Simulation summary

orthorhombic PdPtSi2 (Pmn21, No. 31) (-3% biaxial strain in the (001) plane) was studied in LDA, where its density of electronic states g(E) within roughly 0.2 eV on either side of the Fermi level equals 0.258 states/eV per atom, its elastic strain energy equals 23.47 meV per atom and its average in-plane stress (tensile positive) equals -8.804 GPa.
Within GGA-PBEsol, a two-dimensional structure of SbVSe4 (+1.6% uniaxial strain in its plane, at right angles to a shortest lattice vector) is found to have a lateral strain ε_lat (in-plane) of -1.016 %.
hexagonal RuEu2Si3 (P6/mmm, No. 191) was studied in PBE+U, where its largest on-site spin moment equals 6.700 μB.
tetragonal CdFeNa2As2 (P-4m2, No. 115) (spins alternating (001) planes) was studied in GGA-PBE, where its magnetic moment equals 0.00 μ_B/atom.